Simulation summary

r2SCAN+D3(BJ) gives mercury substituting for sodium in Cs2NaLi3As2 [#6] (substituted fraction x = 1/4) a net spin moment of the cell of 0.964 μB and a largest spin moment on one atom of 0.124 μB.

r2SCAN predicts that a neutral H interstitial in CsMnCl3 [Pm-3m] (30-atom cell) has a net spin moment of the cell of 1 μB and a largest spin moment on one atom of 4.515 μB.

HLE17 predicts that Y substituting for Sm in SmSeO3Cl [Pnma] (1 in 4) has a net spin moment of the cell of 15 μB and a largest spin moment on one atom of 5.096 μB.

PBEsol predicts that lead substituting for indium in Zn2In3AlO8 [#166] (substituted fraction x = 1/6) (remark: doubtful) has a net spin moment of the cell of 0.113 μB and a largest spin moment on one atom of 0.021 μB.

LDA predicts that niobium substituting for tungsten in WVO4 [#113] (25% Nb substitution) (remark: doubtful: the cells may be in different spin or electronic states, so their differences needn't come from the stated change) has a net spin moment of the cell of 9.014 μB.

LDA gives titanium substituting for vanadium in Ba3V2O8 [#166] (substituted fraction x = 1/4) a net spin moment of the cell of 1 μB and a largest spin moment on one atom of 0.332 μB.

r2SCAN gives indium substituting for silver in Ni3AgCu4 [#25] (substituted fraction x = 1/4) (remark: doubtful) a net spin moment of the cell of 3.772 μB.

HSE06+D3(BJ) predicts that a neutral molybdenum antisite on the titanium site (6-fold site) in Ti2Mo2S7Te [#156] (36-site supercell) (remark: doubtful) has a net spin moment of the cell of 2.99 μB.